Computed values

Formula, Symmetry, Case, Method, Electronic DOS in a window of about ±0.4 eV centered on the Fermi energy [states/eV per atom], Spin polarization near the Fermi level [%], Total magnetization of the cell [μB], Maximum site-projected spin moment [μB]
ordered MoVS1.5Te2.5, P3m1, "Sb_Mo defect (site 1 of 2), substitution level 1/6", rVV10, 0.502, -7.93, 5.136, 0.973